{"compound": "ZnCo5Fe2", "space_group": "I4/mmm", "method": "DFT-PBEsol", "density [g/cm³]": 8.923, "mean distance to the nearest neighbour [Å]": 2.410, "lattice constant a [Å]": 3.975, "lattice constant c [Å]": 11.11, "mean distance from the Co site to its 12 nearest neighbours [Å]": 2.549}